Zr5HfCN5 [P3m1], +1.5% uniaxial strain along [1-100] / GGA-PBEsol / volume per atom 12 Å3/atom